First-principles data

According to optB88-vdW//rev-vdW-DF2, the reaction BH2* → BH* + H* on Mo(110) (remark: the same calculation in rev-vdW-DF2 missed its lab check) has an activation energy (E<sub>a</sub>) relative to the adsorbed reactant state of 0.42 eV.
At the rev-vdW-DF2 level, the reaction CH4* → CH3* + H* on Rh(111) precovered with 4.0 CH per nm² (1.01 nm² cell) (remark: this method missed its lab check on clean surfaces' barriers) shows an activation energy (E<sub>a</sub>) relative to the adsorbed reactant state of 0.64 eV, a reverse E<sub>a</sub> relative to isolated adsorbed products of 0.52 eV, a transition-state level on the energy profile, with the gas-phase reactant as zero of 0.47 eV and a ΔE<sub>a</sub>,app (covered − clean), with gas-phase reference states of -0.01 eV.
At the r²SCAN+rVV10//rev-vdW-DF2 level, the surface reaction Ru(CH<sub>2</sub>CHCHCH<sub>2</sub>)(CO)<sub>2</sub>_ads → Ru(CH<sub>2</sub>CHCHCH<sub>2</sub>)(CO)_ads + CO_ads over Ru(0001) (remark: the same calculation in rev-vdW-DF2 missed its lab check) shows an activation energy (E<sub>a</sub>) relative to the adsorbed reactant state of 0.38 eV.
According to r²SCAN+rVV10//rev-vdW-DF2, the reaction Ir(C2H4)(acac)* → Ir(acac)* + C2H4* on Ir(211) (acac: acetylacetonate) (remark: the same calculation in rev-vdW-DF2 missed its lab check; DFT didn't follow the whole path) has an activation energy (E<sub>a</sub>) relative to the adsorbed reactant state of 0.25 eV.
According to RPBE//rev-vdW-DF2, the elementary step cyclo-CH(SiCl)CHCHCHCH* → (Cp)* + SiCl* on the Si termination of PtSi(011) (cell axes b < a < c) has an activation energy (E<sub>a</sub>) relative to the adsorbed reactant state of 0.64 eV.
At the optB88-vdW//rev-vdW-DF2 level, the reaction SiH2F2* → SiH2F* + F* on Si-terminated hexagonal MoSi2(10-11) (remark: the same calculation in rev-vdW-DF2 missed its lab check) shows an activation energy (E<sub>a</sub>) relative to the adsorbed reactant state of 0.86 eV and a transition-state level on the energy profile, with the gas-phase reactant as zero of 0.55 eV.
According to r²SCAN+rVV10//rev-vdW-DF2, the reaction Cu(hfac)* → Cu(CF3C(O)CC(CF3)O)* + H* on Cu(111) (hfac: hexafluoroacetylacetonate) (remark: the same calculation in rev-vdW-DF2 missed its lab check) has an activation energy (E<sub>a</sub>) relative to the adsorbed reactant state of 2.36 eV.
At the RPBE//rev-vdW-DF2 level, SiH<sub>3</sub>F* → SiH<sub>3</sub>* + F* on the Si/Ti-terminated C54-TiSi<sub>2</sub>(131) surface (lattice parameters a < b < c) shows an activation energy (E<sub>a</sub>) relative to the adsorbed reactant state of 0.30 eV and a transition-state level on the energy profile, with the gas-phase reactant as zero of -0.33 eV.
At the optB88-vdW//rev-vdW-DF2 level, the surface reaction OH(ads) → H(ads) + O(ads) on Al/Sc-terminated Al<sub>3</sub>Sc(111) (remark: the same calculation in rev-vdW-DF2 missed its lab check) shows an activation energy (E<sub>a</sub>) relative to the adsorbed reactant state of 0.89 eV.
At the RPBE//rev-vdW-DF2 level, the reaction CHCHCHCHC* → CHCCHCHC* + H* on Al-terminated γ-TiAl(110) (remark: the surface itself rearranges) shows an activation energy (E<sub>a</sub>) relative to the adsorbed reactant state of 1.62 eV.
According to r²SCAN+rVV10//rev-vdW-DF2, splitting of chemisorbed Al(C<sub>2</sub>H<sub>5</sub>) into a aluminum adatom and adsorbed C<sub>2</sub>H<sub>5</sub> on IrAl(110) with a mixed aluminum/iridium termination (remark: the same calculation in rev-vdW-DF2 missed its lab check; a much lower path may exist) has an activation energy (E<sub>a</sub>) relative to the adsorbed reactant state of 1.75 eV.
According to RPBE//rev-vdW-DF2, the surface reaction CHCHCHCCH(a) → CHCHCCH(a) + CH(a) on NiSi(010) terminated by both Ni and Si atoms (cell with b < a < c) has an activation energy (E<sub>a</sub>) relative to the adsorbed reactant state of 1.50 eV.
At the rev-vdW-DF2 level, the loss of one H atom from adsorbed (CH<sub>3</sub>)<sub>3</sub>CNH<sub>2</sub> to the N/Ti-terminated TiN(100) surface, leaving CH<sub>3</sub>C(CH<sub>2</sub>)(CH<sub>3</sub>)NH<sub>2</sub>* and H* (remark: this method missed its lab check) shows an activation energy (E<sub>a</sub>) relative to the adsorbed reactant state of 1.36 eV and a transition-state level on the energy profile, with the gas-phase reactant as zero of 0.29 eV.
At the RPBE//rev-vdW-DF2 level, Hf(HBr)(NH<sub>2</sub>)Br* → Hf(NH<sub>2</sub>)Br* + HBr* on Hf/N-terminated HfN(100) (remark: the program warned about an electronic state; freeing the products takes more than this barrier; only an estimate, as no saddle converged; a reactant or product has no intact minimum) shows an activation energy (E<sub>a</sub>) relative to the adsorbed reactant state of 0.02 eV.
At the r²SCAN+rVV10//rev-vdW-DF2 level, CH<sub>2</sub>* dissociation to CH* + H* at the (111) surface of platinum (remark: the same calculation in rev-vdW-DF2 missed its lab check) shows an activation energy (E<sub>a</sub>) relative to the adsorbed reactant state of 0.08 eV.
According to optB88-vdW//rev-vdW-DF2, SiH<sub>2</sub>Cl_ads → SiH<sub>2</sub>_ads + Cl_ads on silicon-terminated Mo<sub>3</sub>Si(110) (remark: the same calculation in rev-vdW-DF2 missed its lab check) has an activation energy (E<sub>a</sub>) relative to the adsorbed reactant state of 0.16 eV.
At the rev-vdW-DF2 level, the reaction Ti(CH3CH(CH3)O)* → Ti(CH3C(CH3)O)* + H* on Al-terminated Al3Ti(110) (remark: this method missed its lab check; the barrier may be too low, as DFT didn't follow the whole path) shows an activation energy (E<sub>a</sub>) relative to the adsorbed reactant state of 0.82 eV.
According to r²SCAN+rVV10//rev-vdW-DF2, the reaction Mo(NH)F4* → MoNF4* + H* on Mo/N-terminated β-Mo2N(001) (remark: the same calculation in rev-vdW-DF2 missed its lab check) has an activation energy (E<sub>a</sub>) relative to the adsorbed reactant state of 1.41 eV.